Compound & Space group & System & Functional & Remark & Result \\
\hline
a-InGaO (In:Ga = 3:1) & - & O atom (bonded to 3 In; 2.41 Å from the defect) at interstitial H (charge -1; as a hydroxyl; nearest metals In at 2.7 Å, In at 2.7 Å, In at 2.7 Å, In at 2.8 Å and In at 2.9 Å) & r2SCAN & not checked against measurements; a learned potential made the glass; it may ionize in a larger cell; metals trap two of the electrons, and in HSE06 such forms are almost never as stable as charge +1; without the cell's charged background, about 0.2 eV higher per unit of positive charge; with the core hole its sign may differ & initial-state ΔBE(O 1s) vs. the O mean in the defect-free film -0.78 eV; O 1s BE shift (initial state only, same atom, defective minus pristine) -0.21 eV \\
gas-phase dissociative electron attachment e⁻ + Ga(allyl)3 → Ga(allyl)2⁻ + allyl & - & - & B2GP-PLYP-D3(BJ)//ωB97X-D3(BJ) & not checked against measurements & thermodynamic threshold (T = 0 K) 0.89 eV \\
reduced-density amorphous InGaZnO$_{4}$ (ρ = 5.24 g cm⁻³) & - & O atom (bonded to 1 In, 1 Ga and 2 Zn; 3.57 Å from the defect) at interstitial H (charge -1; as H on metal; nearest metals Zn at 1.6 Å, Zn at 2.6 Å, Ga at 2.7 Å, Zn at 3.1 Å and In at 3.1 Å) & r2SCAN & not checked against measurements; a learned potential made the glass; usually not the lowest form at this charge; without the cell's charged background, about 0.2 eV higher per unit of positive charge; with the core hole its sign may differ & initial-state ΔBE(O 1s) vs. the O mean in the defect-free film -0.47 eV; O 1s BE shift (initial state only, same atom, defective minus pristine) -0.14 eV \\
wurtzite AlN & P63mc & interstitial W, neutral, 1e20 defects/cm³ & HSE06 (partly with r²SCAN force constants) + T-matrix and Boltzmann transport & the same calculation in r2SCAN missed its lab check; from a small supercell, whose images affect the defect strongly & defect contribution to the mean phonon scattering rate at 2 THz 7.5 ns⁻¹; defect contribution to the mean phonon scattering rate at 3 THz 59 ns⁻¹; defect contribution to the mean phonon scattering rate at 4 THz 250 ns⁻¹; defect contribution to the mean phonon scattering rate at 6 THz 260 ns⁻¹; defect contribution to the mean phonon scattering rate at 8 THz 200 ns⁻¹; defect contribution to the mean phonon scattering rate at 12 THz 260 ns⁻¹ \\